First-principles data

With GGA-PBEsol, we obtain for monoclinic Ba4Ca2FeRuSe12 [C2/m] (remark: doubtful: the cell and its end members may not have kept one structure) an energy of mixing from Ba2CaRuSe6 and Ba2CaFeSe6 in the I4/m structure of -3.268 meV/atom.